{"compound": "a-InGaZnO (In:Ga:Zn = 2:1:2)", "system": "In atom (bonded to 5 O; to 6 O without the defect; 2.69 Å from the defect) at an O vacancy (charge +2; the missing O was bonded to 2 In, 1 Ga and 1 Zn; nearest metals Zn at 2.0 Å, Ga at 2.5 Å, In at 2.6 Å, In at 2.7 Å and Ga at 2.8 Å)", "method": "r2SCAN", "remark": "such values missed their lab check, which had only other elements; a learned potential made the glass", "¹¹⁵In quadrupole coupling C_Q (eQV_zz/h) [MHz]": -203, "η (EFG)": 0.44}
{"compound": "amorphous oxide of In and Zn in the atomic ratio 2:1", "system": "In atom (bonded to 6 O; 3.49 Å from the defect) at interstitial H (charge -1; as H on metal; nearest metals Zn at 2.0 Å, In at 2.0 Å, Zn at 2.0 Å, Zn at 2.3 Å and Zn at 3.1 Å)", "method": "LAK on r²SCAN geometries", "remark": "such values missed their lab check, which had only other elements; a learned potential made the glass; it may ionize in a larger cell; usually not the lowest form at this charge; the sign means little, as η is near 1", "¹¹⁵In quadrupole coupling C_Q (eQV_zz/h) [MHz]": -132}
{"compound": "amorphous In-Ga-Zn oxide (In:Ga:Zn = 10:1:1)", "system": "In atom (bonded to 6 O at 2.08 to 2.35 Å), defect-free, quenched sample 6", "method": "HSE06 on r²SCAN geometries", "remark": "such values missed their lab check, which had only other elements; a learned potential made the glass; the sign means little, as η is near 1", "¹¹⁵In quadrupole coupling C_Q (eQV_zz/h) [MHz]": -221}
{"compound": "amorphous In-Zn oxide (In:Zn = 5:1)", "system": "In atom (bonded to 6 O; 3.86 Å from the defect) at an O vacancy holding two H (charge +2; as one H on metal and a hydroxyl; the missing O was bonded to 3 In; nearest metals In at 2.0 Å, In at 2.3 Å, In at 2.7 Å, Zn at 2.8 Å and In at 3.5 Å)", "method": "r2SCAN", "remark": "such values missed their lab check, which had only other elements; a learned potential made the glass; the sign means little, as η is near 1", "¹¹⁵In quadrupole coupling C_Q (eQV_zz/h) [MHz]": 170, "η (EFG)": 0.91}
{"compound": "amorphous oxide of In and Ga in the atomic ratio 1:2", "system": "In atom (bonded to 7 O; to 5 O without the defect; 2.57 Å from the defect) at interstitial H (charge +1; as a hydroxyl; nearest metals Ga at 2.4 Å, In at 2.6 Å, In at 2.7 Å, In at 2.9 Å and Ga at 3.1 Å)", "method": "HSE06 on r²SCAN geometries", "remark": "such values missed their lab check, which had only other elements; a learned potential made the glass", "¹¹⁵In quadrupole coupling C_Q (eQV_zz/h) [MHz]": 173}
{"compound": "amorphous In-Zn oxide (In:Zn = 1:2)", "system": "In atom (bonded to 5 O; 3.58 Å from the defect) at an O vacancy holding one H (charge -1; as H on metal; the missing O was bonded to 2 In and 2 Zn; nearest metals In at 1.9 Å, Zn at 2.1 Å, Zn at 2.1 Å, In at 2.2 Å and Zn at 3.5 Å)", "method": "HSE06 on r²SCAN geometries", "remark": "such values missed their lab check, which had only other elements; a learned potential made the glass; it may ionize in a larger cell; metals trap two of the electrons, and in HSE06 such forms are almost never as stable as charge +1; the sign means little, as η is near 1", "¹¹⁵In quadrupole coupling C_Q (eQV_zz/h) [MHz]": 183}
{"compound": "a-InGaZnO (In:Ga:Zn = 3:2:1)", "system": "In atom (bonded to 5 O and 1 H; to 5 O without the defect; 1.85 Å from the defect) at interstitial H (charge -1; as H on metal; nearest metals Zn at 1.8 Å, In at 1.8 Å, In at 2.7 Å, Zn at 3.3 Å and Zn at 3.3 Å)", "method": "LAK on r²SCAN geometries", "remark": "such values missed their lab check, which had only other elements; a learned potential made the glass; usually not the lowest form at this charge", "¹¹⁵In quadrupole coupling C_Q (eQV_zz/h) [MHz]": -293}
{"compound": "amorphous oxide of In and Ga in the atomic ratio 2:1", "system": "In atom (neighbours O at 2.08, 2.10, 2.20 and 2.25 Å; H at 1.79 Å; nearest metal In at 3.17 Å; 1.79 Å from the defect) at interstitial H (charge -1; as H on metal; nearest metals In at 1.8 Å, In at 2.3 Å, Ga at 2.5 Å, In at 3.2 Å and Ga at 3.5 Å)", "method": "LAK on r²SCAN geometries", "remark": "such values missed their lab check, which had only other elements; a learned potential made the glass; usually not the lowest form at this charge", "¹¹⁵In quadrupole coupling C_Q (eQV_zz/h) [MHz]": 221, "η (EFG)": 0.64}